At the r²SCAN+rVV10 level, SiH<sub>2</sub>I<sub>2</sub> on O-terminated TiN(111), with 1 ML O in the next-layer N sites and 1/3 of the O atoms capped by H (molecular adsorbate, areal density 1.08 nm⁻²) (remark: an idealized termination) shows a Q<sub>Bader</sub>(adsorbate), net of 0.06 e and a Φ(with adsorbate) − Φ(without adsorbate) of 0.05 eV. According to r²SCAN+rVV10, atomic oxygen on clean a-InGaZnO<sub>4</sub> (adsorbate density 0.86 nm^-2) (remark: one small patch, and a learned potential made the glass; a bond of the surface opens) has a Q<sub>Bader</sub>(adsorbate), net of -0.68 e, a vacuum-level change caused by the adsorbate of 0.04 eV and an unsigned net spin moment of the adsorbate by Hirshfeld population analysis of 0.00 μB. According to r²SCAN+rVV10, Ru(EtCp)2 adsorbed on bare bixbyite Y2O3(111) (coverage 0.52 per nm², intact) has a Q<sub>Bader</sub>(adsorbate), net of -0.03 e and a vacuum-level change caused by the adsorbate of -0.64 eV. At the rev-vdW-DF2 level, c-CCHCHCHCHCH/Rh(211) shows an adsorbate net charge from Bader charge analysis of -0.32 e, a work function change upon adsorption at one adsorbate per 1.07 nm² of -0.73 eV and a highest harmonic wavenumber of the adsorbate of 3090 cm^-1. At the r²SCAN+rVV10 level, benzotriazole adsorbed on hydroxylated α-Al2O3(0001), with 15.3 bridging OH per nm² (coverage 0.73 per nm², intact) shows a Q<sub>Bader</sub>(adsorbate), net of 0.00 e and a vacuum-level change caused by the adsorbate of 0.35 eV. According to rev-vdW-DF2, a single H atom bound to the Co/Si-terminated CoSi(100) slab already carrying 12.8 extra Si adatoms per nm² (periodic surface cell of 1.56 square nanometres) has an adsorbate net charge from Bader charge analysis of -0.62 e, a change in surface work function after adsorption of -0.04 eV and a highest harmonic wavenumber of the adsorbate of 2046 cm^-1. At the rev-vdW-DF2 level, SiH<sub>2</sub>CH<sub>3</sub> on Co/Si-terminated CoSi<sub>2</sub>(110) shows an adsorbate net charge from Bader charge analysis of 0.08 e, a work function change upon adsorption at one adsorbate per 1.21 nm² of -0.41 eV and a highest harmonic wavenumber of the adsorbate of 3028 cm^-1. At the rev-vdW-DF2 level, SiH<sub>2</sub>Cl on the Ni/Si-terminated (111) surface of NiSi at an initial CH<sub>2</sub>CHCH<sub>2</sub> coverage of 1.7 nm⁻² (periodic surface cell of 1.16 square nanometres) shows an adsorbate net charge from Bader charge analysis of -0.15 e, a change in surface work function after adsorption of 0.29 eV and a highest harmonic wavenumber of the adsorbate of 2138 cm^-1.